Co₃Ni₃Pt₈ (#12) | DFT (r2SCAN) | density 16.61 g/cm³ | energy above competing phases 47 meV/atom | cohesive energy 5.35 eV/atom | states at Fermi level 0.79 per eV per atom